Calculated properties

According to TM, Mo₂TiCN₂ (No. 8) has a ΔHf of -0.84 eV/atom.
According to DFT-LDA, Zn₂SrBa₃As₂Sb₂ (No. 6) (remark: doubtful: it includes the strain energy of another functional's geometry) has a ΔHf of -0.87 eV/atom.
According to r²SCAN+rVV10+SOC, BaCa3Ge8 (R32) has a ΔHf of -0.47 eV/atom.
At the PBEsol+SOC level, HgLiFrS₂ (No. 119) (remark: doubtful: it includes the strain energy of another functional's geometry) shows a ΔHf of -0.91 eV/atom.
At the r²SCAN-L level, CuLaP₂ (No. 119) shows a ΔHf of -0.95 eV/atom.
At the rev-vdW-DF2 level, AlGa₃AsSb₃ (No. 25) (remark: doubtful: it includes the strain energy of another functional's geometry) shows a ΔHf of -0.18 eV/atom.
According to r2SCAN meta-GGA, Zn₂Mg₃O₅ (No. 139) has a ΔHf of -2.45 eV/atom.
At the vdW-DF2 level, MgGa2Se3Te (P1) shows a ΔHf of -0.79 eV/atom.
According to DFT-LDA, Ga₃Y₄Mg (No. 123) has a ΔHf of -0.52 eV/atom.
According to r2SCAN meta-GGA, Be5Ti (P6/mmm) has a ΔHf of -0.22 eV/atom.
According to PET-OMAD-S (machine-learned potential), RhIr₂Te₃S₆ (No. 12) has a ΔHf of -0.30 eV/atom.
According to vdW-DF3-opt2, PbSnSr₂Br₈ (No. 12) (remark: doubtful: it includes the strain energy of another functional's geometry) has a ΔHf of -1.74 eV/atom.
At the r2SCAN meta-GGA level, Sn₂In₂Cd₃MgSr₂ (No. 5) shows a ΔHf of -0.43 eV/atom.
According to r2SCAN meta-GGA, K₃RbN₄F₂ (No. 8) has a ΔHf of -1.24 eV/atom.
According to r2SCAN meta-GGA, TiV2C2 (R-3m) has a ΔHf of -0.78 eV/atom.
According to OFR2, Zr₃HfC₄ (No. 221) has a ΔHf of -1.08 eV/atom.
At the r²SCAN+rVV10 level, Sn₂CdI₆ (No. 12) shows a ΔHf of -0.85 eV/atom.
At the r2SCAN meta-GGA level, BeHg₆S₂Se₅ (No. 160) shows a ΔHf of -0.28 eV/atom.
At the SevenNet-0 (machine-learned potential) level, AlCu₂Hf (No. 194) shows a ΔHf of -0.34 eV/atom.
According to AM05, GaAuBaGe₂ (No. 119) (remark: doubtful: it includes the strain energy of another functional's geometry) has a ΔHf of -0.48 eV/atom.
According to PET-MAD-S 1.6 (machine-learned potential), Zn₂HfGe (No. 123) has a ΔHf of -0.38 eV/atom.
According to AM05, MgBaGe (No. 129) has a ΔHf of -0.54 eV/atom.
At the HSE06 hybrid DFT level, VTlTe₃ (No. 20) shows a ΔHf of -0.28 eV/atom.
At the HSE06 hybrid DFT level, AlSc₃AsS₃ (No. 71) shows a ΔHf of -1.55 eV/atom.
At the GGA-PBEsol level, Mg5PdAl (P4/mmm) shows a ΔHf of -0.21 eV/atom.
According to DFT-LDA, PbSrNa₂I₆ (No. 146) has a ΔHf of -1.50 eV/atom.
According to r2SCAN meta-GGA, SrKCO₃F (No. 187) has a ΔHf of -2.62 eV/atom.
At the PBEsol+D3 level, RbAgH2Br4 (I222) shows a ΔHf of -0.86 eV/atom.
At the r2SCAN meta-GGA level, TiHfGe₂O₈ (No. 8) shows a ΔHf of -2.61 eV/atom.
At the GGA-PBEsol level, ScInB₂P₄ (No. 121) shows a ΔHf of -0.23 eV/atom.
At the DFT-LDA level, chalcopyrite lithium thioindate (No. 122) shows a ΔHf of -1.03 eV/atom.
According to rSCAN, Pt₂GeSi (No. 8) (remark: doubtful: it includes the strain energy of another functional's geometry) has a ΔHf of -0.44 eV/atom.